Simulation summary

r2SCAN+rVV10 gives the hexagonal WB2(0001)/orthorhombic InGaN2(100) [wurtzite (11-20)] interface (remark: this method failed a lab check: work of separation) an ideal work of separation (W_sep) of 3.74 J m⁻².
r2SCAN+rVV10 gives the cubic Na(100)/tetragonal TaTe4(100) interface, coincidence cell 2 an ideal work of separation (W_sep) of 1.16 J m⁻², a shortest distance across the interface of 2.98 angstrom and a contact potential of -2.17 eV.
r2SCAN+rVV10 gives the cubic BaO(100)/monoclinic Ba3As14(010) interface an ideal work of separation (W_sep) of 0.336 J m⁻², a shortest distance across the interface of 1.86 angstrom and an interface dipole Δ of -1.55 eV.
r2SCAN+rVV10 gives Fm-3m Cu(100) on Immm K2PtS2(001) (remark: this method failed a lab check: work of separation) an ideal work of separation (W_sep) of 0.518 J m⁻².
r2SCAN+rVV10 gives the cubic NdCd(111)/trigonal Ta2N(0001) interface an ideal work of separation (W_sep) of 2.88 J m⁻², a shortest distance across the interface of 2.90 angstrom and a contact potential of -1.03 eV.
r2SCAN+rVV10 gives the rhombohedral ZnCO3(10-14)/orthorhombic ThS2(011) interface an ideal work of separation (W_sep) of 0.944 J m⁻², a shortest distance across the interface of 2.27 angstrom and an interface dipole Δ of -0.0281 eV.
r2SCAN+rVV10 gives the cubic ErAuSn(100)/cubic NaBr(100) interface an ideal work of separation (W_sep) of 0.358 J m⁻², a shortest distance across the interface of 3.01 angstrom and an interface dipole Δ of 1.34 eV.
r2SCAN+rVV10 predicts that the tetragonal Cu2CdSiTe4(001)/tetragonal Bi2OS2(001) interface has an ideal work of separation (W_sep) of 0.439 J m⁻², a shortest distance across the interface of 2.29 angstrom and an interface dipole Δ of 0.445 eV.
r2SCAN+rVV10 predicts that F-43m GaAs(110) on P4mm BaTiO3(100), fit 4 has an ideal work of separation (W_sep) of 0.613 J m⁻², a shortest distance across the interface of 1.97 angstrom and an interface dipole Δ of 0.0525 eV.
r2SCAN+rVV10 gives TiAl(101) on C-ended Ti3AlC(001) (antiperovskite structure) a separation work of 3.43 J m⁻², an adhesion energy Wad (capped at twice the metal's surface energy) of 3.43 J m⁻², a wetting angle θ of 47.5 ° and a separation between the metal and substrate slabs of 1.96 angstrom.
r2SCAN+rVV10 gives the cubic SrTe(100)/tetragonal Sr4P2O(001) interface an ideal work of separation (W_sep) of 0.987 J m⁻², a shortest distance across the interface of 3.13 angstrom and an interface dipole Δ of 0.890 eV.
r2SCAN+rVV10 gives the monoclinic Ir4Si5(001)/cubic Au(100) interface an ideal work of separation (W_sep) of 2.71 J m⁻², a shortest distance across the interface of 2.32 angstrom and a contact potential of -0.801 eV.